Crystal  System  Functional  Remark  Pd 3d5/2 core-level binding energy (CLBE, Fermi-level reference, aligned to one measured peak) [eV]  Pd 3d5/2 core-level shift with respect to the substrate line [eV]
pristine Pd(111)  surface Pd atom (bonded to 9 Pd, and to N of the adsorbate; 0.2 Å above the adsorbate-free surface's top heavy atom) beside intact adsorbed SiMe3(NMe2), adsorption density 0.95 nm⁻²  RPBE ΔSCF on r2SCAN+rVV10 geometries  its lab check passed, but had no case like this  335.06  -0.03